Computed values

r2SCAN gives the neutral N vacancy (VN) (next to 1 Al and 5 Sc) in Sc3GaAlN5 (space group Cm, No. 8) (30-atom cell) an average outward displacement of the defect's nearest neighbors of 0.067 Å and a largest displacement of a host atom of 0.100 Å.

PBE gives a neutral C vacancy (site 1 of 2) in Nb3W2C2N3 (space group P3m1) (40-atom cell) an average outward displacement of the defect's nearest neighbors of 0.011 Å and a largest displacement of a host atom of 0.025 Å.

r2SCAN gives neutral antisite Cd on the Mg sublattice (CdMg) in Mg2Cd2SeTe3 (space group Pmmm, No. 47) (32-atom cell) an average outward displacement of the defect's nearest neighbors of 0.039 Å and a largest displacement of a host atom of 0.072 Å.

PBE predicts that the neutral Mn vacancy (VMn) in manganese metagermanate (MnGeO3) (space group R3c, No. 161) (40-atom cell) has an average outward displacement of the defect's nearest neighbors of 0.079 Å and a largest displacement of a host atom of 0.247 Å.

r2SCAN gives a neutral As vacancy (next to 1 Al and 3 In) in In2AlAs3 (space group P3m1) (24-atom cell) an average outward displacement of the defect's nearest neighbors of -0.188 Å and a largest displacement of a host atom of 0.327 Å.

r2SCAN gives the neutral Sn vacancy (VSn) in SnSiO4 (space group Cmmm, No. 65) (24-atom cell) an average outward displacement of the defect's nearest neighbors of 0.118 Å and a largest displacement of a host atom of 0.355 Å.

PBE+D3(BJ) predicts that neutral antisite S on the Sn sublattice (SSn) in TiSnS4 (space group P-3m1, No. 164) (24-atom cell) has an average outward displacement of the defect's nearest neighbors of -0.099 Å and a largest displacement of a host atom of 0.102 Å.

PBEsol predicts that neutral antisite Al on the In sublattice (AlIn) in InAl2P3 (space group Imm2, No. 44) (30-atom cell) has an average outward displacement of the defect's nearest neighbors of -0.138 Å and a largest displacement of a host atom of 0.139 Å.

PBEsol predicts that a neutral Al vacancy in La2FeAlO6 (space group R-3) (40-atom cell) has an average outward displacement of the defect's nearest neighbors of 0.095 Å and a largest displacement of a host atom of 0.140 Å.

PBE gives neutral antisite Bi on the Fe sublattice (BiFe) in rhombohedral bismuth ferrite (space group R3c, No. 161) (30-atom cell) an average outward displacement of the defect's nearest neighbors of 0.243 Å and a largest displacement of a host atom of 0.297 Å.

PBE+D3(BJ) gives the neutral S vacancy (VS) in WSSe (space group P-3m1, No. 164) (24-atom cell) an average outward displacement of the defect's nearest neighbors of -0.048 Å and a largest displacement of a host atom of 0.056 Å.

LDA gives a neutral Fe-on-Co antisite in Fe3CoB2 (space group Fmm2) (under +1.6% of biaxial strain in the (010) plane ({110} on the underlying tetragonal axes), 24-atom cell) an average outward displacement of the defect's nearest neighbors of -0.001 Å and a largest displacement of a host atom of 0.012 Å.

PBEsol gives the neutral Si vacancy (VSi) (site 1 of 2) in BaSrSi4 (space group I-4m2, No. 119) (30-atom cell) an average outward displacement of the defect's nearest neighbors of 0.140 Å and a largest displacement of a host atom of 0.181 Å.

r2SCAN predicts that the neutral N vacancy (VN) (next to 3 Sn and 1 Zr) in Zr3Sn3N8 (space group R-3m, No. 166) (28-atom cell) has an average outward displacement of the defect's nearest neighbors of -0.030 Å and a largest displacement of a host atom of 0.077 Å.

LDA gives the neutral Co vacancy (VCo) in CoNiSi4 (space group R-3m, No. 166) (24-atom cell) an average outward displacement of the defect's nearest neighbors of -0.042 Å and a largest displacement of a host atom of 0.116 Å.

PBE gives the neutral Mg vacancy (VMg) in MgZnGe2O6 (space group Pmc2_1, No. 26) (40-atom cell) an average outward displacement of the defect's nearest neighbors of 0.115 Å and a largest displacement of a host atom of 0.189 Å.

PBE+D3(BJ) gives the neutral Bi vacancy (VBi) (site 3 of 8) in Bi4Se3Te3 (space group Pm, No. 6) (40-atom cell) an average outward displacement of the defect's nearest neighbors of -0.008 Å and a largest displacement of a host atom of 0.916 Å.

PBEsol gives neutral antisite Sn on the Ge sublattice (SnGe) in SnGeSeTe (space group R3m, No. 160) (28-atom cell) an average outward displacement of the defect's nearest neighbors of 0.090 Å and a largest displacement of a host atom of 0.108 Å.

PBE+D3(BJ) predicts that the neutral Hf vacancy (VHf) in Hf3SnSe8 (space group P-3m1, No. 164) (36-atom cell) has an average outward displacement of the defect's nearest neighbors of -0.053 Å and a largest displacement of a host atom of 0.274 Å.

PBE gives the neutral Pd vacancy (VPd) in cubic palladium diselenide (24-atom cell) an average outward displacement of the defect's nearest neighbors of 0.042 Å and a largest displacement of a host atom of 0.070 Å.

LDA predicts that the neutral Ga vacancy (VGa) (site 1 of 2) in Ga3AlSb4 (space group Pmm2, No. 25) (32-atom cell) has an average outward displacement of the defect's nearest neighbors of -0.382 Å and a largest displacement of a host atom of 0.392 Å.

PBE predicts that neutral antisite Ge on the Sn sublattice (GeSn) (next to 4 Ge) in SnSiGe2 (space group P3m1, No. 156) (32-atom cell) has an average outward displacement of the defect's nearest neighbors of -0.118 Å and a largest displacement of a host atom of 0.136 Å.

PBE predicts that the neutral N vacancy (VN) (next to 1 Al and 3 B) in AlBN2 (space group R3m, No. 160) (28-atom cell) has an average outward displacement of the defect's nearest neighbors of 0.231 Å and a largest displacement of a host atom of 0.618 Å.

PBE gives neutral antisite Sc on the Ga sublattice (ScGa) (site 1 of 6) in ScAlGa6O12 (space group P1, No. 1) (40-atom cell) an average outward displacement of the defect's nearest neighbors of 0.077 Å and a largest displacement of a host atom of 0.112 Å.